SrZnGe$_{3}$ (I4mm) by r2SCAN → interband ε2 (3 eV) 20, interband ε2 (5 eV) 6.4
Th6Mn23-type Y$_{6}$Fe$_{23}$ (Fm-3m) by r2SCAN → interband ε2 (0.5 eV) 85, interband ε2 (0.75 eV) 52, interband ε2 (1 eV) 34, interband ε2 (1.25 eV) 27, interband ε2 (1.5 eV) 24, interband ε2 (2 eV) 19
Y2Ni3 (Cmce) by r2SCAN → interband ε2 (3 eV) 12, interband ε2 (5 eV) 5.5
manganese metal (Mn) (I4/mmm) by r2SCAN → interband ε2 (3 eV) 6.6, interband ε2 (5 eV) 10
Sr$_{3}$Pt$_{4}$Al$_{4}$ (Cmcm) by r2SCAN → interband ε2 (0.5 eV) 92, interband ε2 (0.75 eV) 63, interband ε2 (1 eV) 36, interband ε2 (1.25 eV) 24, interband ε2 (1.5 eV) 20, interband ε2 (2 eV) 16
Hf$_{2}$Ru$_{3}$Ga$_{2}$ (C2/m) by r2SCAN → interband ε2 (3 eV) 18, interband ε2 (5 eV) 12
MoIrZn$_{2}$ (P4mm) by r2SCAN → interband ε2 (0.5 eV) 14, interband ε2 (0.75 eV) 11, interband ε2 (1 eV) 14, interband ε2 (1.25 eV) 14, interband ε2 (1.5 eV) 18, interband ε2 (2 eV) 27
VCr$_{3}$Al$_{2}$ (P4mm) by r2SCAN → interband ε2 (3 eV) 19, interband ε2 (5 eV) 9.3